Computed values

Al on the Sn site (AlSn) (3-fold site) in trigonal Se1 Sn1 Te1 Zn1 [P3m1, No. 156] (1 in every 8 substituted) was studied in PET-OMat-S (machine-learned potential) (remark: doubtful: it includes the strain energy of another functional's geometry), where its energy of substitution equals 0.0 eV.

Within r2SCAN meta-GGA, Sn on the Ge site (SnGe) (site 5 of 9) in trigonal ordered Ge$_{0.75}$Si$_{0.25}$ [P3m1, No. 156] (1 in every 27 substituted) is found to have an energy of substitution of 0.4 eV.

Cd substituting for Sb (site 3 of 4) in Ge2Sb4SeTe7 [P1] (1 in 8) was studied in r2SCAN+rVV10, where its energy of substitution equals -0.6 eV.

Within r2SCAN+SOC, Mo substituting for W (next to 1 Ge and 9 Si) in W3GeSi5 [Fmm2] (1 in 9) (remark: doubtful: it includes the strain energy of another functional's geometry) is found to have an energy of substitution of -0.6 eV.